DFT results

We ran r2SCAN+rVV10 on Si7PH7 (space group P1, triclinic) and found that its highest hole effective mass in any crystal direction is 4.94 m0, its energy separation between the highest and second-highest valence bands at the VBM k-point is 0.57 eV, its minimum energy separation to the next conduction band for states near the CBM is 0.34 eV, its closest approach in energy of the top valence band to the next lower band around the VBM is 0.47 eV, its magnitude of the exchange splitting of the conduction band edge is 0.00 eV and its depth of the highest opposite-spin valence state below the valence band maximum is 0.00 eV.

When Au2Ga5Sb (space group P-3m1) is calculated with r2SCAN+rVV10, from the Fermi surface, the average plasma frequency is 4.04 eV.

We ran r2SCAN meta-GGA on Na5TaO5 (space group C2/c) and found that its magnetic moment is 0.00 μB/atom.

When Nd3Bi7 (space group Cmmm) is calculated with r2SCAN+rVV10, the atomic volume is 30.7 Å³/atom.

We ran r2SCAN, for the best-conducting or the mean polarisation on GaNiSrNa (space group Cmcm, orthorhombic) and found that its Epl of the lowest plasmon mode (best-conducting or average polarization) is 5.49 eV.

We ran r2SCAN+D4, averaged at 300 K on Hg2SeBr2 (space group I-4m2, tetragonal) and found that its avg. mh* is 0.93 m0.

When UNd2O6 (space group P-3m1, trigonal) is calculated with r2SCAN, of the electrons alone, at long wavelengths, the refractive index is 2.339 and the birefringence Δn is 0.175.

When MgBaB2O5 (space group C2, monoclinic) is calculated with r2SCAN+rVV10, the formation enthalpy is -2.94 eV per atom.

When HgI3 (space group Pmmn, orthorhombic) is calculated with r2SCAN+D4, the minimum principal-axis plasma energy ħω_p,min is 0.01 eV, the quasi-static Q_LSPR (−ε1/ε2) at 633 nm is 0.00, the R at 633 nm is 11 % and the solar absorptance of a flat surface is 60 %.

We ran HSE06 hybrid DFT on Sc6PtCl10 (space group P-1, triclinic) and found that its theoretical smallest valence-to-conduction band separation at the same k-point is 1.36 eV.

We ran r2SCAN, from the optical spectrum on SnAlMgLi5 (space group R3m, rhombohedral) and found that its free-carrier plasma frequency ωp is 5.70 eV.

When NH4OF5 (space group Fmm2, orthorhombic) is calculated with rev-vdW-DF2, the density ρ is 1.59 g cm⁻³ and the ΔE vs. competing phases is 11 meV/atom.

When ordered K0.5Na0.5NO2 (space group P-1, triclinic) is calculated with DFT (PBEsol), the atomic volume is 15.6 Å³/atom.

When Sn2CrTlSe6 (space group C2/m, monoclinic) is calculated with r2SCAN+rVV10, the density ρ is 5.62 g cm⁻³, the ΔE vs. competing phases is 20 meV/atom, the E_coh per atom is 3.47 eV per atom and the N(EF) is 0.03 per eV per atom.

When Cs2Se3S2 (space group Cmc2_1, orthorhombic) is calculated with r2SCAN+rVV10, the theoretical bandgap is 1.34 eV.

When Ac2Pd5Ag (space group I4/mmm) is calculated with r2SCAN meta-GGA, the phonon-limited resistivity at 300 K along the most conductive direction (r2SCAN) is 5.24 μΩ·cm, the r2SCAN electrical resistivity anisotropy ratio (max/min) is 1.07, the electrical resistivity due to phonon scattering at 77 K, calculated with Ziman's formula and the r2SCAN functional is 1.13 μΩ·cm, the phonon-limited (1/ρ)(dρ/dT) at T = 300 K from r2SCAN is 0.343 % per K, the Drude relaxation time at 300 K is 49.4 fs and the r2SCAN plasma frequency is 4.30 eV.